a-Si₃N₄ (NH₂ areal density = 4.3 nm⁻², NH areal density = 4.3 nm⁻²), etch step (*N)2(*NH)SiF + HF(g) + H2O(g) → (*N)(*NH)SiF2 + *NH + H2O(g) (HF breaking the Si-N back bond (to *N), with H2O as the proton's relay), at the silicon atom that originally has one 1.61 Å Si-F bond and 1.70, 1.78 and 1.82 Å Si-N bonds, losing the 1.78 Å bond, 1.16 nm² per cell
functional: rev-vdW-DF2//r2SCAN+rVV10
remark: r2SCAN+rVV10 missed its lab check on barriers; a lower path may exist; its edge-sharing tetrahedra may be unusually reactive; one patch of a glass that a learned potential made; one site of one small amorphous model; the surface is metastable, as it has a lower form
intrinsic activation barrier (referenced to the adsorbed reactants): 1.75 eV

bare Rh(111), band of the skeletal bend at CH bonded to two C and Rh (mixed with the skeletal bend at Rh bonded to two C and 9 Rh; the highest in wavenumber of 3 such; one mode per cell) at the reacting site before the step C5H5* + H* → CpH (earlier: CpH dissociates at a bond to H), 1.0 nm² cell
functional: DFT-PBEsol
remark: not checked against measurements
infrared band strength per cell for out-of-plane polarisation: 0.2 km/mol